At the HSE level, Ga on the Si site next to Be on the Si site in 4H-silicon carbide (4H polytype, charge 0, spin 1/2, on the hexagonal site of Si and the hexagonal site of Si, about C1 symmetry, nucleus: Si with 4 C at 1.85 to 1.91 Å, 1.85 Å from the atom with the most spin) (remark: not fully relaxed; probably depends on the cell's size; the isotropic part lacks core polarization) shows a ²⁹Si A-tensor principal component of least magnitude of 12.9 MHz, a ²⁹Si hyperfine parameter A2 (principal values ordered by magnitude) of 15.0 MHz and a ²⁹Si HF tensor principal value Aii (largest in magnitude) of 15.9 MHz.